[GGA-PBEsol] PtNi3Ge2Si2 (P4mm): volume = 12.9 Å³/atom
[HSE] IrRh2Al3 (P4/mmm), neutral iridium-on-aluminum antisite defect (Ir_{Al}) (next to 8 Rh), 24-atom cell, from the pure elements (remark: doubtful: it includes the strain energy of another functional's geometry): defect formation energy = 4.19 eV
[HSE] Si2GeSn (I2_12_12_1), neutral silicon-on-tin antisite defect (Si_{Sn}), 32-atom cell, from the pure elements (remark: doubtful: it includes the strain energy of another functional's geometry): defect formation energy = -0.17 eV
[r²SCAN] hexagonal Ti5Si3: density of states within about 0.4 eV of the Fermi level = 0.639 states/eV per atom
[r²SCAN] Cd7HgS7Se (R3m), neutral cadmium-site vacancy (V_{Cd}) (site 7 of 7), 48-atom cell, from the pure elements: defect formation energy = 4.56 eV
[GGA-PBEsol] MgLa2(001) (Cmcm), 5.7 Å film (remark: doubtful: the cells may differ in a second way, such as a distortion that only some of them made, so their differences needn't come from the stated change): surface energy = 0.80 J/m2
[GGA-PBEsol] YCuOSe (P4/nmm), Ni substituting for Cu, 1 in 8: net spin moment of the cell = 0.983 μB, largest spin moment on one atom = 0.539 μB
[GGA-PBEsol] Ir2InO6 (P-31m), neutral nitrogen interstitial (N_{i}), 27-atom cell: density of states within about 0.4 eV of the Fermi level = 0.508 states/eV per atom, spin polarisation near the Fermi level = -2.44 %, net spin moment of the cell = 0.785 μB, largest spin moment on one atom = 0.127 μB
[r2SCAN+D3(BJ)] BaMgAsH (P4/nmm) (remark: doubtful: it includes the strain energy of another functional's geometry): energy of formation = -1.00 eV/atom
[GGA-PBEsol] NbVF6 (Fm-3m), neutral V vacancy, 32-atom cell, from the pure elements (remark: not the ground state): defect formation energy = -0.44 eV
[HISS] Y3Ag2Al7 (C2/m), aluminum-site lead (Pb_{Al}) (6-fold site), 1 in 21: density of states within about 0.4 eV of the Fermi level = 0.258 states/eV per atom
[r²SCAN] Sr2Au3Ga6 (P31m), neutral native gallium interstitial (Ga_{i}), 33-atom cell: largest shift of a host atom = 0.795 Å